Calculated properties

At the MACE-MPA-0+D3(BJ) (machine-learned potential) level, trigonal LaLuO3 (space group P3m1) shows a lowest zone-center optical phonon frequency (negative if imaginary) of 85.68 cm^-1.
According to GGA-PBEsol, marcasite RuP2 (+3% uniaxial strain along [100]) has a lowest zone-center optical phonon frequency (negative if imaginary) of 185.5 cm^-1.
At the rev-vdW-DF2 level, moncheite (PtTe2) (+3% uniaxial strain along [0001], other dimensions held) shows a lowest zone-center optical phonon frequency (negative if imaginary) of 102.1 cm^-1.
At the rev-vdW-DF2 level, 2H-WSe2 (space group P63/mmc) (-2.25% biaxial strain in the (0001) plane, other dimensions held) shows a lowest zone-center optical phonon frequency (negative if imaginary) of 16.63 cm^-1.
According to rVV10, hexagonal BN (space group P63/mmc) (+2% biaxial strain in the (0001) plane) has a lowest zone-center optical phonon frequency (negative if imaginary) of 35.09 cm^-1.
At the GGA-PBEsol level, orthorhombic Cs2S3 (space group Cmc21) (-1% biaxial strain in the (010) plane) shows a lowest zone-center optical phonon frequency (negative if imaginary) of 28.86 cm^-1.
According to DFT-LDA, In4AsN3 (space group P-43m) has a lowest zone-center optical phonon frequency (negative if imaginary) of 83.44 cm^-1.
According to PBE+D3(BJ), rhombohedral ordered GaSe0.5S0.5 (space group R3m) has a lowest zone-center optical phonon frequency (negative if imaginary) of 62.34 cm^-1.
According to optB88-vdW, trigonal HfSnS2Se2 (space group P3m1) (at 1 GPa) has a lowest zone-center optical phonon frequency (negative if imaginary) of 30.45 cm^-1.
According to GGA-PBEsol, tetragonal ordered Ga0.5Al0.5N (space group P4/mmm) has a lowest zone-center optical phonon frequency (negative if imaginary) of 224.4 cm^-1.
At the SevenNet-0 (machine-learned potential) level, NbZrSi2O8 (space group I-4m2) shows a lowest zone-center optical phonon frequency (negative if imaginary) of 125.7 cm^-1.
At the MACE-MPA-0 (machine-learned potential) level, CuBiSCl2 (space group Cmcm) (-3% uniaxial strain along [010], other dimensions held) shows a lowest zone-center optical phonon frequency (negative if imaginary) of -38.59 cm^-1.